Computed values

Task: estimate the HSE06 hybrid DFT result for BaAsO3 (space group Fm-3m).
Answer: maximum phonon frequency at Γ (simulation cell) 629.5 1/cm

Task: estimate the rVV10 result for Pt2GeO6 (space group C2/m).
Answer: maximum phonon frequency at Γ (simulation cell) 580.9 1/cm

Task: estimate the DFT (PBEsol) result for Pb2SeS3 (space group Fmm2).
Answer: maximum phonon frequency at Γ (simulation cell) 465.4 1/cm

Task: estimate the DFT (PBEsol) result for BiScO3 (space group R3c).
Answer: maximum phonon frequency at Γ (simulation cell) 650.2 1/cm